First-principles data

## VNi₂Se₄ [C2/m]
r²SCAN+rVV10 results
magnetic moment per atom: 0.00 μB/atom

## Be2PN3 [Cc]
DFT (PBE) results
atomic volume: 7.9 Å3/atom

## Tl4Mn3Cl12 [I4/mmm]
r2SCAN meta-GGA results
maximum magnetic moment on an individual atom: 4.03 μB
saturation magnetisation μ_0M_s: 0.00 T
magnetic energy difference ΔE = E_other − EFM (lowest-energy other order): -1 meV per magnetic atom

## Ba2NiSnO6 [Fm-3m]
PBE+U results
magnetic moment per atom: 0.00 μB/atom